{"formula": "SrMg3SnN4", "sg": "Cm", "case": "ε_biax = +2.25% in the (001) plane, all other strains zero", "xc": "rMS-RPBEl", "computed energy gap [eV]": 0.93}
{"formula": "Si2CN4", "sg": "Aea2", "case": "(001)-plane biaxial strain: -1%", "xc": "DFT-PBEsol", "remark": "without LO-TO splitting", "highest Γ-point phonon frequency [1/cm]": 2336}
{"formula": "LaZnAs", "sg": "Cmcm", "xc": "hybrid DFT (HSE06)", "computed energy gap [eV]": 0.00}
{"formula": "CdHg2Zn2Te5", "sg": "Imm2", "xc": "Stillinger-Weber (force field)", "lowest optical-branch frequency at the BZ center (negative for an imaginary mode) [1/cm]": 33.36}
{"formula": "NaLi3B2F10", "sg": "C2/m", "case": "(001)-plane biaxial strain: -0.5%", "xc": "hybrid DFT (HSE06)", "remark": "without LO-TO splitting", "highest Γ-point phonon frequency [1/cm]": 1116}
{"formula": "Ba2Lu2AgAuSe2Te4", "sg": "Amm2", "xc": "PET-OMAD-S (machine-learned potential)", "V/N [Å3/atom]": 28.6}
{"formula": "MgCdSn2P4", "sg": "I-4", "xc": "PET-OMat-S (machine-learned potential)", "V/N [Å3/atom]": 25.9}
{"formula": "ZnHgSe2", "sg": "P3m1", "xc": "DFT (r2SCAN)", "remark": "without LO-TO splitting", "highest Γ-point phonon frequency [1/cm]": 223}
{"formula": "Au2GeO3", "sg": "Cc", "xc": "DFT (LDA)", "remark": "doubtful: it includes the strain energy of another functional's geometry", "ΔEf [eV per atom]": -0.74}
{"formula": "CuAl7", "sg": "Cmmm", "xc": "EAM (force field)", "V/N [Å3/atom]": 16.0}
{"formula": "Cs2Li2TiTe4", "sg": "C222", "xc": "DFT-PBEsol", "computed direct gap Eg,dir [eV]": 1.210}
{"formula": "HgIn2TeSe3", "sg": "Cm", "xc": "DFT-PBEsol", "bulk modulus B [GPa]": 32}